Calculated properties

Compound, Space group, System, Theory, Remark, Result
Na2FeSe2, Ibam, "neutral Na vacancy, 30-atom cell", PBEsol, not the ground state, total spin magnetic moment of the cell 23 μB; largest atomic spin magnetic moment 3.146 μB
In₆Al₂P₅As₃, P1, "neutral missing arsenic atom (V_As) (next to 1 Al and 3 In), 32-atom simulation cell, with respect to the elemental phases", r²SCAN, -, formation enthalpy 3.22 eV
TiMo₂, P3̄m1, -, r²SCAN, -, DOS within ~0.2 eV of E_F 1.001 states/eV per atom; average electron speed at the Fermi level 4.068 10⁵ m/s
ordered In₀.₇₅Ga₀.₂₅Se, Cm, "nanosheet, thickness of 2 layers", HSE06+D3(BJ), -, calculated direct band gap 1.902 eV